{"formula": "Se₄Ti₃", "sg": "C2/m, #12", "case": "(110) surface, 10.0 Å thick", "xc": "DFT-HSE06", "remark": "doubtful: it includes the strain energy of another functional's geometry", "surface energy γ [J/m2]": 0.62}